Calculated properties

We ran RPBE on an isolated Na adatom on Cu(100) (remark: the same calculation in r2SCAN+rVV10 missed its lab check on barriers) and found that its hopping diffusion barrier in the easiest direction is 0.084 eV.